DFT results

## EuHBr [P4/nmm], (100) surface, 10.1 Å film
HISS results
maximum local spin moment: 6.844 Bohr magnetons

## (112̄0) BaCuBi surface [P6̄m2], 4.6-Å-thick slab
HISS results
E_vac − E_CBM: 2.35 eV

## Ba2Ge6Te7Se [Cm]
PET-OMat-S (machine-learned potential) results
remark: doubtful: the cell and its end members may not have kept one structure
alloy formation enthalpy from the Pm parent compounds BaGe₃Se₄ and BaGe₃Te₄: 12.94 meV/atom

## HfTa₃C₃ [R3m]
DFT-r2SCAN results
unit-cell edge length a: 3.159 Å
c-axis lattice parameter: 30.79 Å

## Pb₃TeSeBr₂ [P1̄]
DFT (LDA) results
remark: doubtful: it includes the strain energy of another functional's geometry
ΔHf: -0.75 eV atom⁻¹

## Rb₂CuAuCl₂Br₄ [I4/mmm]
PET-MAD-S 1.6 (machine-learned potential) results
V/N: 30.0 A^3/atom

## (100) ZrTiAs surface [I4/mmm], 3.7-Å-thick slab
DFT (LDA) results
work function: 3.92 eV

## LaPtAlO6 [P312], neutral Al interstitial, 27-atom cell
DFT-r2SCAN results
electronic density of states near the Fermi level (within about 0.4 eV): 0.476 states/eV per atom

## TiVNi₂Si₂Ge₂ [Fmmm]
N12 results
electronic density of states near the Fermi level (within about 0.4 eV): 0.633 states/eV per atom

## NbRhPt₃ [Cmcm]
r2SCAN-L results
remark: doubtful: it includes the strain energy of another functional's geometry
ΔHf: -0.53 eV atom⁻¹

## Fe₂Pd₉Bi [P4/mmm], Cu-for-Pd substitution (site 2 of 4), sublattice concentration 1/18
DFT-r2SCAN results
remark: doubtful: it includes the strain energy of another functional's geometry
substitutional energy: 0.18 eV

## (101̄0) YZrP₂ surface [R3̄m], 7.7-Å-thick slab
DFT-r2SCAN results
mean nearest-neighbor separation: 2.587 Å
slab thickness between the outermost nuclei: 6.617 Å
minimum nearest-neighbour distance: 2.474 Å

## Sc₈As₄S₃ [C2/m]
DFT-r2SCAN results
unit-cell edge length a: 10.64 Å
lattice constant b: 10.65 Å
c-axis lattice parameter: 7.509 Å
β (conventional cell): 134.7 degrees

## Zr₃NbAl₂C₂ [P3m1], neutral Nb on the Zr site (site 1 of 3), 32-atom cell, chemical potentials of the pure elements
r2SCAN+SOC results
E_form: 0.38 eV

## Hf₂TiS₂Se₄ [P3̄m1], neutral Ti on the Hf site, 36-atom cell, chemical potentials of the pure elements
DFT (LDA) results
remark: doubtful: it includes the strain energy of another functional's geometry
E_form: 0.64 eV

## (100) CeOBiS₂ surface [P4/nmm], 8.1-Å-thick slab
vdW-DF2 results
work function: 4.22 eV